With r2SCAN, we obtain for Fe2Ni3Ir2 in C2/m, no. 12 a net spin moment of 1.24 μB/atom.